DFT results

| Compound | Space group | Case | measured | Method | Remark | Calculated smallest direct gap [eV] |
|---|---|---|---|---|---|---|
| TiC3O8 | C2 | - | - | HSE06 | - | 4.220 |
| W2S3Te | Imm2 | - | - | PBE+D3(BJ) | - | 0.766 |
| Ga2Al2PAs3 | Cm | [100] axis strained uniaxially by -2% | - | PBE | - | 0.908 |
| Sb4S4BrI3 | Pm | [001] axis strained uniaxially by -0.5% | - | PBE+D3 | - | 1.465 |
| Al2NP | R3m | (0001) in-plane biaxial strain of +1.5% | - | PBEsol0 | - | 0.936 |
| α-CsPbI3 | Pm-3m | - | - | HSE06@PBE | - | 1.877 |
| Ga4TeSe3 | P3m1 | [11-20] axis strained uniaxially by -1.2% | - | vdW-DF-cx | - | 0.547 |
| AgInSTe | I2_12_12_1 | [010] axis strained uniaxially by -2.25% | - | HSE06@PBE | - | 0.963 |
| A-type Y2O3 | P-3m1 | - | Y2O3 (Ia-3): band gap = 5.6 eV (approximate value) | PBE0 | - | 6.911 |
| Mg3ZnS4 | R-3m | under 6 GPa pressure | - | PBEsol | - | 2.186 |
| antifluorite Na2Se | - | under uniaxial strain of +2% in the [001] direction, other dimensions fixed | - | HSE06@PBE | - | 2.780 |
| LiFeF3 | Cmc2_1 | (001) in-plane biaxial strain of +2.4% | - | LDA | doubtful: the gap is so narrow that the bands may be crossed or inverted | 0.040 |
| Al3As2Sb | I-4m2 | [001] axis strained uniaxially by +0.75% | - | HSE06@PBE | - | 1.874 |
| Al3AsBi2 | P3m1 | on the lattice of Al3AsSb2 | - | rSCAN | - | 0.167 |
| CsNbWO6 | Imma | - | - | r2SCAN | - | 3.390 |
| Nb2WMoS6Se2 | - | atomically thin sheet, in-plane strain: -0.75%, biaxial | - | GFN1-xTB (tight binding) | doubtful: the gap is so narrow that the bands may be crossed or inverted | 0.024 |